Computed values

1. Ge(111), with one Cl on each top Ge atom, after adsorbing 7.2 O per nm², 1.25 nm² cell: HSE06//r2SCAN+rVV10 (remark: a rebuilt layer, which a real surface needn't reach; r2SCAN+rVV10 missed its lab check on level shifts) highest occupied level of the slab's upper half (relative to vacuum) -6.82 eV, lowest unoccupied level of the slab's upper half (relative to vacuum) -4.85 eV
2. AlN(10-10) + 8.6 Cl/nm² (adsorbed on the bare surface), 0.93 nm² cell: r2SCAN+rVV10 (remark: a rebuilt layer, which a real surface needn't reach) highest occupied level of the slab's upper half (relative to vacuum) -7.65 eV, lowest unoccupied level of the slab's upper half (relative to vacuum) -3.38 eV